First-principles data

crystal; system; theory; remark; electron injection barrier shift (positive = EWF increase) [eV]
vacant O site in a stack of non-crystalline HfO2 between TiN(001) contacts with 5.2×10¹⁴ more O atoms per cm²; 2.1 Å from the electrode's outer plane at interface 1, at a site bonded to 1 Hf + 1 Ti, 8.6×10¹³ per cm²; DFT-PBEsol; "one site in one model; only its sign was checked against measurements"; -0.20